{"compound": "Pt-In compound PtIn2", "space_group": "Fm-3m, #225", "system": "r2SCAN-optimized geometry", "method": "r2SCAN + Boltzmann transport with a constant mean free path", "remark": "this method missed its lab check", "apparent Hall density at T = 295 K based on the magnitude of the average RH [×10²² cm⁻³]": 9.66, "295 K Hall mobility per nm of MFP [cm²/Vs]": 0.679}
{"compound": "Ba-Pt-Ga compound BaPt2Ga2", "space_group": "P2_1/c, #14", "system": "r²SCAN geometry, b < c < a setting", "method": "r2SCAN with spin–orbit coupling + Boltzmann transport with a constant mean free path", "remark": "the same calculation in r2SCAN missed its lab check; so anisotropic that a polycrystal's value can lie far from the mean", "apparent Hall density at T = 295 K based on the magnitude of the average RH [×10²² cm⁻³]": 1.30, "295 K Hall mobility per nm of MFP [cm²/Vs]": 1.32}
{"compound": "Y-Pd-Zn compound YPdZn", "space_group": "Pnma, #62", "system": "geometry optimized at the r²SCAN level, axis convention b < a < c", "method": "r2SCAN + Boltzmann transport with a constant mean free path", "remark": "this method missed its lab check; so anisotropic that a polycrystal's value can lie far from the mean", "apparent Hall density at T = 295 K based on the magnitude of the average RH [×10²² cm⁻³]": 2.99, "295 K Hall mobility per nm of MFP [cm²/Vs]": 1.30}
{"compound": "CrB-type niobium monoboride", "space_group": "Cmcm, #63", "system": "r2SCAN-relaxed structure, c < a < b", "method": "r2SCAN with spin–orbit coupling + Boltzmann transport with a constant mean free path", "remark": "the same calculation in r2SCAN missed its lab check", "apparent Hall density at T = 295 K based on the magnitude of the average RH [×10²² cm⁻³]": 1.06, "295 K Hall mobility per nm of MFP [cm²/Vs]": 4.04}
{"compound": "L12 GaPt3", "system": "r2SCAN-optimized geometry", "method": "LAK + Boltzmann transport with a constant mean free path", "remark": "the same calculation in r2SCAN missed its lab check; the lattice has imaginary phonons at 295 K in one or more functionals", "apparent Hall density at T = 295 K based on the magnitude of the average RH [×10²² cm⁻³]": 2.65, "295 K Hall mobility per nm of MFP [cm²/Vs]": 2.14}
{"compound": "Pt-Cd-Zn compound Pt2CdZn", "space_group": "P4/mmm, #123", "system": "r2SCAN-optimized geometry", "method": "PBEsol + Boltzmann transport with a constant mean free path", "remark": "the same calculation in r2SCAN missed its lab check", "apparent Hall density at T = 295 K based on the magnitude of the average RH [×10²² cm⁻³]": 4.25, "295 K Hall mobility per nm of MFP [cm²/Vs]": 1.26}
{"compound": "NiAs-type NiBi", "space_group": "P63/mmc", "system": "r2SCAN structure", "method": "PBEsol + Boltzmann transport with a constant mean free path", "remark": "the same calculation in r2SCAN missed its lab check", "apparent Hall density at T = 295 K based on the magnitude of the average RH [×10²² cm⁻³]": 7.24, "295 K Hall mobility per nm of MFP [cm²/Vs]": 0.968}
{"compound": "tantalum chromium boride Ta2CrB2", "space_group": "P4/mbm, #127", "system": "r2SCAN-optimized geometry", "method": "HSE06 + Boltzmann transport with a constant mean free path", "remark": "the same calculation in r2SCAN missed its lab check", "apparent Hall density at T = 295 K based on the magnitude of the average RH [×10²² cm⁻³]": 1.03, "295 K Hall mobility per nm of MFP [cm²/Vs]": 1.95}
{"compound": "RbAg5Se3", "space_group": "P4/nbm", "system": "r2SCAN structure", "method": "r2SCAN + Boltzmann transport with a constant mean free path", "remark": "this method missed its lab check; its Fermi surface is small, so slight doping could change this greatly; the bands' parts of the mean Hall coefficient nearly cancel, so unequal scattering could change even its sign; so anisotropic that a polycrystal's value can lie far from the mean", "apparent Hall density at T = 295 K based on the magnitude of the average RH [×10²² cm⁻³]": 0.0588, "295 K Hall mobility per nm of MFP [cm²/Vs]": 2.33}
{"compound": "Li-Rh-In compound LiRhIn2", "space_group": "Fm-3m, #225", "system": "r2SCAN-optimized geometry", "method": "r2SCAN with spin–orbit coupling + Boltzmann transport with a constant mean free path", "remark": "the same calculation in r2SCAN missed its lab check", "apparent Hall density at T = 295 K based on the magnitude of the average RH [×10²² cm⁻³]": 7.87, "295 K Hall mobility per nm of MFP [cm²/Vs]": 0.828}
{"compound": "Y-Cu-Sn compound Y3Cu4Sn4", "space_group": "Immm, #71", "system": "r2SCAN-optimized geometry with lattice parameters a < b < c", "method": "PBEsol + Boltzmann transport with a constant mean free path", "remark": "the same calculation in r2SCAN missed its lab check; so anisotropic that a polycrystal's value can lie far from the mean", "apparent Hall density at T = 295 K based on the magnitude of the average RH [×10²² cm⁻³]": 0.669, "295 K Hall mobility per nm of MFP [cm²/Vs]": 2.83}
{"compound": "Na-Ag compound NaAg2", "space_group": "Fd-3m, #227", "system": "r2SCAN-optimized geometry", "method": "r2SCAN + Boltzmann transport with a constant mean free path", "remark": "this method missed its lab check", "apparent Hall density at T = 295 K based on the magnitude of the average RH [×10²² cm⁻³]": 3.65, "295 K Hall mobility per nm of MFP [cm²/Vs]": 1.25}
{"compound": "CsCl-type HfOs", "system": "r2SCAN-optimized geometry", "method": "r2SCAN with spin–orbit coupling + Boltzmann transport with a constant mean free path", "remark": "the same calculation in r2SCAN missed its lab check", "apparent Hall density at T = 295 K based on the magnitude of the average RH [×10²² cm⁻³]": 0.998, "295 K Hall mobility per nm of MFP [cm²/Vs]": 2.01}
{"compound": "γ''-NbNi3", "system": "r2SCAN-optimized geometry", "method": "PBEsol + Boltzmann transport with a constant mean free path", "remark": "the same calculation in r2SCAN missed its lab check", "apparent Hall density at T = 295 K based on the magnitude of the average RH [×10²² cm⁻³]": 6.85, "295 K Hall mobility per nm of MFP [cm²/Vs]": 0.682}
{"compound": "strontium aluminum silicide SrAl2Si2", "space_group": "P-3m1, #164", "system": "r2SCAN-optimized geometry", "method": "PBEsol + Boltzmann transport with a constant mean free path", "remark": "the same calculation in r2SCAN missed its lab check; the mean Hall coefficient's sign depends on the scattering that is assumed; so anisotropic that a polycrystal's value can lie far from the mean", "apparent Hall density at T = 295 K based on the magnitude of the average RH [×10²² cm⁻³]": 1.04, "295 K Hall mobility per nm of MFP [cm²/Vs]": 0.950}
{"compound": "La-Rh-In compound La2RhIn8", "space_group": "P4/mmm, #123", "system": "r2SCAN-optimized geometry", "method": "HSE06 + Boltzmann transport with a constant mean free path", "remark": "the same calculation in r2SCAN missed its lab check; so anisotropic that a polycrystal's value can lie far from the mean", "apparent Hall density at T = 295 K based on the magnitude of the average RH [×10²² cm⁻³]": 1.55, "295 K Hall mobility per nm of MFP [cm²/Vs]": 2.25}
{"compound": "Mg-Ga compound Mg2Ga5", "space_group": "I4/mmm, #139", "system": "r2SCAN-optimized geometry", "method": "HSE06 + Boltzmann transport with a constant mean free path", "remark": "the same calculation in r2SCAN missed its lab check", "apparent Hall density at T = 295 K based on the magnitude of the average RH [×10²² cm⁻³]": 2.16, "295 K Hall mobility per nm of MFP [cm²/Vs]": 1.46}
{"compound": "Y-Ru-Sn compound YRu4Sn6", "space_group": "I-42m, #121", "system": "r2SCAN-optimized geometry", "method": "PBEsol + Boltzmann transport with a constant mean free path", "remark": "the same calculation in r2SCAN missed its lab check", "apparent Hall density at T = 295 K based on the magnitude of the average RH [×10²² cm⁻³]": 1.19, "295 K Hall mobility per nm of MFP [cm²/Vs]": 1.34}
{"compound": "lanthanum nickel silicide LaNi2Si", "space_group": "R-3m, #166", "system": "r2SCAN-optimized geometry", "method": "r2SCAN with spin–orbit coupling + Boltzmann transport with a constant mean free path", "remark": "the same calculation in r2SCAN missed its lab check; so anisotropic that a polycrystal's value can lie far from the mean", "apparent Hall density at T = 295 K based on the magnitude of the average RH [×10²² cm⁻³]": 2.35, "295 K Hall mobility per nm of MFP [cm²/Vs]": 2.25}
{"compound": "Zr-Zn-Sn compound Zr5ZnSn3", "space_group": "P6_3/mcm, #193", "system": "r2SCAN-optimized geometry", "method": "r2SCAN with spin–orbit coupling + Boltzmann transport with a constant mean free path", "remark": "the same calculation in r2SCAN missed its lab check; so anisotropic that a polycrystal's value can lie far from the mean", "apparent Hall density at T = 295 K based on the magnitude of the average RH [×10²² cm⁻³]": 3.20, "295 K Hall mobility per nm of MFP [cm²/Vs]": 0.893}
{"compound": "yttrium iridium boride YIr4B4", "space_group": "P4_2/n, #86", "system": "r2SCAN-optimized geometry", "method": "r2SCAN + Boltzmann transport with a constant mean free path", "remark": "this method missed its lab check; so anisotropic that a polycrystal's value can lie far from the mean", "apparent Hall density at T = 295 K based on the magnitude of the average RH [×10²² cm⁻³]": 1.62, "295 K Hall mobility per nm of MFP [cm²/Vs]": 1.29}
{"compound": "AlB2-type hafnium diboride", "space_group": "P6/mmm, #191", "system": "r2SCAN-optimized geometry", "method": "PBEsol + Boltzmann transport with a constant mean free path", "remark": "the same calculation in r2SCAN missed its lab check", "apparent Hall density at T = 295 K based on the magnitude of the average RH [×10²² cm⁻³]": 0.408, "295 K Hall mobility per nm of MFP [cm²/Vs]": 6.93}
{"compound": "K-Pb compound KPb2", "space_group": "P6_3/mmc, #194", "system": "r2SCAN-optimized geometry", "method": "r2SCAN with spin–orbit coupling + Boltzmann transport with a constant mean free path", "remark": "the same calculation in r2SCAN missed its lab check", "apparent Hall density at T = 295 K based on the magnitude of the average RH [×10²² cm⁻³]": 5.21, "295 K Hall mobility per nm of MFP [cm²/Vs]": 0.438}
{"compound": "Pd16S7", "space_group": "I-43m", "system": "r2SCAN structure", "method": "LAK + Boltzmann transport with a constant mean free path", "remark": "the same calculation in r2SCAN missed its lab check", "apparent Hall density at T = 295 K based on the magnitude of the average RH [×10²² cm⁻³]": 6.20, "295 K Hall mobility per nm of MFP [cm²/Vs]": 0.363}
{"compound": "ζ-CoZn13", "system": "DFT structure at the r2SCAN level, a axis longest and c shortest", "method": "HSE06 + Boltzmann transport with a constant mean free path", "remark": "the same calculation in r2SCAN missed its lab check", "apparent Hall density at T = 295 K based on the magnitude of the average RH [×10²² cm⁻³]": 2.53, "295 K Hall mobility per nm of MFP [cm²/Vs]": 1.32}
{"compound": "Li-Tl compound Li2Tl", "space_group": "Cmcm, #63", "system": "relaxed using the r2SCAN functional, a the shortest axis and b the longest", "method": "r2SCAN with spin–orbit coupling + Boltzmann transport with a constant mean free path", "remark": "the same calculation in r2SCAN missed its lab check", "apparent Hall density at T = 295 K based on the magnitude of the average RH [×10²² cm⁻³]": 6.44, "295 K Hall mobility per nm of MFP [cm²/Vs]": 0.560}
{"compound": "Bi4I", "space_group": "C2/m", "system": "r2SCAN structure, axes b < c < a", "method": "r2SCAN with spin–orbit coupling + Boltzmann transport with a constant mean free path", "remark": "the same calculation in r2SCAN missed its lab check; without dispersion, so weakly bound layers or chains may lie too far apart; the mean Hall coefficient's sign depends on the scattering that is assumed; so anisotropic that a polycrystal's value can lie far from the mean", "apparent Hall density at T = 295 K based on the magnitude of the average RH [×10²² cm⁻³]": 0.275, "295 K Hall mobility per nm of MFP [cm²/Vs]": 3.88}
{"compound": "beta-NbPd3", "system": "r2SCAN-relaxed structure, c < a < b", "method": "PBEsol + Boltzmann transport with a constant mean free path", "remark": "the same calculation in r2SCAN missed its lab check; so anisotropic that a polycrystal's value can lie far from the mean", "apparent Hall density at T = 295 K based on the magnitude of the average RH [×10²² cm⁻³]": 5.60, "295 K Hall mobility per nm of MFP [cm²/Vs]": 0.552}
{"compound": "strontium platinum antimonide SrPtSb", "space_group": "P-6m2, #187", "system": "r2SCAN-optimized geometry", "method": "PBEsol + Boltzmann transport with a constant mean free path", "remark": "the same calculation in r2SCAN missed its lab check; without dispersion, so weakly bound layers or chains may lie too far apart; so anisotropic that a polycrystal's value can lie far from the mean", "apparent Hall density at T = 295 K based on the magnitude of the average RH [×10²² cm⁻³]": 1.67, "295 K Hall mobility per nm of MFP [cm²/Vs]": 2.27}
{"compound": "epsilon-nickel nitride", "system": "r2SCAN-optimized geometry", "method": "HSE06 + Boltzmann transport with a constant mean free path", "remark": "the same calculation in r2SCAN missed its lab check; so anisotropic that a polycrystal's value can lie far from the mean", "apparent Hall density at T = 295 K based on the magnitude of the average RH [×10²² cm⁻³]": 1.98, "295 K Hall mobility per nm of MFP [cm²/Vs]": 2.18}
{"compound": "ZrCuGe", "space_group": "Pnma", "system": "r2SCAN structure, axes b < a < c", "method": "HSE06 + Boltzmann transport with a constant mean free path", "remark": "the same calculation in r2SCAN missed its lab check", "apparent Hall density at T = 295 K based on the magnitude of the average RH [×10²² cm⁻³]": 2.27, "295 K Hall mobility per nm of MFP [cm²/Vs]": 1.35}
{"compound": "Mg-Hg compound Mg3Hg", "space_group": "P6_3/mmc, #194", "system": "r2SCAN-optimized geometry", "method": "LAK + Boltzmann transport with a constant mean free path", "remark": "the same calculation in r2SCAN missed its lab check", "apparent Hall density at T = 295 K based on the magnitude of the average RH [×10²² cm⁻³]": 1.33, "295 K Hall mobility per nm of MFP [cm²/Vs]": 2.47}